Computed values

HSE06 on r2SCAN geometries run on amorphous InGaZnO4 (a-InGaZnO4), H atom (neighbours Ga at 1.58 Å (which has 3 O), Zn at 1.95 Å (3 O); nearest O at 2.72 and 2.75 Å) at an O vacancy holding one H (charge -1; as H on metal; the missing O was bonded to 2 Ga and 1 Zn; nearest metals Zn at 1.6 Å, Ga at 1.8 Å, Ga at 1.9 Å, Zn at 3.2 Å and In at 3.3 Å) (remark: such values missed their lab check, which had only other elements; a learned potential made the glass; it may ionize in a larger cell; metals trap two of the electrons, and in HSE06 such forms are almost never as stable as charge +1) finished: ²H QCC (C_Q) = 0.082 MHz, asymmetry parameter η of the electric field gradient tensor = 0.10